Simulation summary

bare monoclinic HfO2(-111), N atom (in C9H17N2Zr; bonded to 2 C and Zr, and to Hf of the surface; one of 2 alike) of the adsorbed product of the step ZrCp(NMe2)3 → Zr(C5H5)(NMe2)2* + NMe2*, coverage 0.76 per nm²
functional: HSE06 ΔSCF on r²SCAN+rVV10 geometries
remark: its lab check passed, but had no case like this; the product may have lower forms
EB(N 1s) (adsorbate-free surface E_vac = 0, calibrated to one experimental line): 403.52 eV